Task: estimate the DFT (LDA) result for F (space group I4/m) (at 0.5 GPa).
Answer: computed smallest direct gap 2.826 eV

Task: estimate the r2SCAN+SOC result for Cd4K2Cs2AsP3 (space group Cm, #8).
Answer: computed smallest direct gap 0.458 eV

As measured, unstrained SiC (cubic, F-43m) has a smallest direct gap of 6.0 eV (300 K).
Q: What does DFT-r2SCAN give for SiC (space group Imm2, #44) (+1.6% biaxial strain in the (100) plane, other dimensions held)?
A: The computed smallest direct gap is 2.072 eV.

Q: What does DFT-PBEsol give for Cs4Cu4Te3Se (space group Cm) (-4.5% uniaxial strain along [100])?
A: The computed smallest direct gap is 1.445 eV.